DFT results

MgO₄Sc₂ in Fd3̄m / r2SCAN, of the electrons alone, at long wavelengths / RI 1.930 / birefringence δ 0.000
AsF₃ in Pna2₁ / GW (G0W0@r2SCAN) / calculated E_g 9.84 eV